Simulation summary

| Formula | Space group | Method | Result |
|---|---|---|---|
| Ba3Co(CN)3 | P63/m | r2SCAN meta-GGA | elastic constant (C11) 102 GPa; elastic constant (C12) 47.2 GPa; elastic constant (C13) 20.6 GPa; elastic constant (C33) 120 GPa; elastic constant (C44) 15.9 GPa |
| AgV3O8 | P21/m | r2SCAN meta-GGA | elastic constant (C44) 54.1 GPa; elastic constant (C55) 19.6 GPa; elastic constant (C66) 15.2 GPa; elastic constant (C15) -4.1 GPa; elastic constant (C25) -0.1 GPa; elastic constant (C35) -3.6 GPa |
| Ca3Mg2Zn2 | C2/m | r2SCAN meta-GGA | elastic constant (C11) 53.9 GPa; elastic constant (C12) 28.4 GPa; elastic constant (C13) 17.6 GPa; elastic constant (C22) 42.5 GPa; elastic constant (C23) 29.5 GPa; elastic constant (C33) 43.4 GPa |
| C32H20Cu2Mo4N4O17 | P-1 | r²SCAN+rVV10 | elastic constant (C11) 47.2 GPa; elastic constant (C12) 10.0 GPa; elastic constant (C13) 17.9 GPa; elastic constant (C22) 38.6 GPa; elastic constant (C23) 19.5 GPa; elastic constant (C33) 25.6 GPa |
| Bi2PdF8 | C2/m | r²SCAN+rVV10 | elastic constant (C46) -6.4 GPa |
| BaCaPtO3 | C2/m | r2SCAN meta-GGA | elastic constant (C44) 30.4 GPa; elastic constant (C55) 47.9 GPa; elastic constant (C66) 51.6 GPa; elastic constant (C15) 27.5 GPa; elastic constant (C25) 2.1 GPa; elastic constant (C35) 1.6 GPa |
| Lu2In | P63/mmc | r2SCAN meta-GGA | elastic constant (C11) 114 GPa; elastic constant (C12) 62.0 GPa; elastic constant (C13) 25.5 GPa; elastic constant (C33) 123 GPa; elastic constant (C44) 41.1 GPa |
| Cs4RbH5 | R-3m | r²SCAN+rVV10 | elastic constant (C11) 19.8 GPa; elastic constant (C12) 5.1 GPa; elastic constant (C13) 7.8 GPa; elastic constant (C33) 17.4 GPa; elastic constant (C44) 10.7 GPa; elastic constant (C14) 4.2 GPa |